DFT results

compound & symmetry & method & phonon free energy F$_{ph}$(50 K) [meV atom⁻¹] & phonon free energy F$_{ph}$(100 K) [meV atom⁻¹] & phonon free energy F$_{ph}$(200 K) [meV atom⁻¹] & phonon free energy F$_{ph}$(298 K) [meV atom⁻¹] & phonon free energy F$_{ph}$(600 K) [meV atom⁻¹] & phonon free energy F$_{ph}$(1000 K) [meV atom⁻¹] \\
\hline
Ca7H12Cl2 & P-6 & r²SCAN & 109 & 108 & 101 & 89 & 24 & -110 \\
IrMn$_{3}$ & P6$_{3}$/mmc & r²SCAN & 31 & 28 & 10 & -18 & -149 & -381 \\
Fe$_{2}$Ge$_{2}$U & I4/mmm & r²SCAN & 29 & 24 & 2 & -31 & -174 & -423 \\
tricobalt nitride (Co$_{3}$N) & P6$_{3}$22 & r²SCAN & 53 & 51 & 40 & 19 & -81 & -271 \\
lithium hexahydridoplatinate(IV) (Li$_{2}$PtH$_{6}$) & Fm-3m & r²SCAN & 152 & 150 & 142 & 129 & 63 & -66 \\
Au$_{3}$Sc & Pmmn & r²SCAN & 19 & 12 & -16 & -56 & -223 & -505 \\
Ag$_{3}$AsF$_{12}$ & P-1 & r²SCAN & 51 & 47 & 31 & 7 & -108 & -316 \\
BaAg & Pnma & r²SCAN & 10 & -1 & -40 & -91 & -293 & -620 \\
N$_{11}$Si$_{6}$Y$_{3}$ & P4bm & r²SCAN & 98 & 97 & 91 & 80 & 17 & -118 \\
Bi2NiGeO6 & R3 & r2SCAN+U & 58 & 56 & 44 & 25 & -73 & -258 \\
BiO$_{6}$Sr$_{3}$ & R-3 & r²SCAN & 46 & 44 & 30 & 6 & -105 & -310 \\
AlCu$_{2}$MnTe$_{4}$ & I-42m & r2SCAN+rVV10 & 25 & 19 & -6 & -42 & -195 & -458 \\
Sn$_{2}$Zr & Fddd & r²SCAN & 24 & 19 & -5 & -39 & -190 & -449 \\
Ga$_{2}$O$_{5}$Ti & C2/c & r²SCAN & 70 & 69 & 62 & 47 & -33 & -194 \\
CaCrLaO$_{6}$Ti & Pc & r2SCAN+U & 64 & 63 & 55 & 39 & -47 & -216 \\
Ca$_{5}$Ga$_{2}$N$_{4}$ & Cmce & r²SCAN & 50 & 48 & 37 & 16 & -86 & -279 \\